First-principles data

When a Si$_\text{Hf}$-Si$_\text{Hf}$ pair in monoclinic hafnia (space group P2$_{1}$/c) (net spin 0 μB at charge -2 and 1 μB at charge -3, in a metastable form at charge -2) is calculated with HSE06 (remark: one charge is never the lowest (negative U); the pair isn't bound at some charges), the (2-/3-) charge transition level above the VBM is 5.47 eV and the (2-/3-) charge transition level below the CBM is 0.25 eV. We ran r2SCAN ΔSCF on r2SCAN+rVV10 geometries on an N atom (in F4H3N2W; bonded to H, N and W; donating an H bond to O) of the adsorbed product of the step O-WF5* + N2H4 → O-WF4(NHNH2)* + HF (earlier: WF6 binds at O-H and loses F as HF) on α-cristobalite SiO2(101) with 4.9 single silanols per nm² (coverage 0.61 per nm²) (remark: its lab check passed, but had no case like this; the product may have lower forms) and found that its N 1s binding energy (referenced to the vacuum level of the adsorbate-free surface, calibrated to one measured line) is 405.59 eV. We ran r2SCAN on HSE06 geometries on an As$_\text{Si}$-Se$_\text{Si}$ pair in silicon (Si) (charge 0, spin 1/2, about C3v symmetry, nucleus: Si with 4 Si at 2.36 Å, 3.68 Å from the atom with the most spin, mean of 6 alike) (remark: probably depends on the cell's size; the isotropic part lacks core polarization) and found that its ²⁹Si isotropic hyperfine coupling constant is -14.6 MHz and its b(²⁹Si) (A∥ = a + 2b) is -0.75 MHz. When Ru(C2H5)Cp(CO)2 adsorbed on Ru(0001) precovered with 10.1 O per nm² (1.59 nm² cell) is calculated with rev-vdW-DF2 (remark: this method missed its lab check on clean surfaces), the E$_{ad}$ (negative = bound) is -1.23 eV. We ran r²SCAN on a Ge$_\text{Al}$-Y$_\text{Al}$ pair in α-aluminum oxide (space group R-3c) (charge +1) (remark: such values missed their lab check) and found that its initial-state O 1s BE shift vs. the perfect crystal (avg. of 3 atoms, 1.5 Å from defect center) is 0.74 eV, its initial-state O 1s BE shift vs. the perfect crystal (avg. of 3 atoms, 2.8 Å from defect center) is 0.07 eV, its initial-state O 1s BE shift vs. the perfect crystal (avg. of 3 atoms, 2.9 Å from defect center) is 1.02 eV and its initial-state O 1s BE shift vs. the perfect crystal (avg. of 2 atoms, 4.3 Å from defect center) is 0.50 eV. When the elementary reaction Hhfac* → hfac* + H* at the (100) face of iridium (Hhfac: hexafluoroacetylacetone (enol), hfac: hexafluoroacetylacetonate) is calculated with r2SCAN+rVV10//rev-vdW-DF2 (remark: the same calculation in rev-vdW-DF2 missed its lab check), the activation barrier relative to the adsorbed reactant is 0.89 eV and the transition-state energy relative to the gas-phase reactant is -2.17 eV.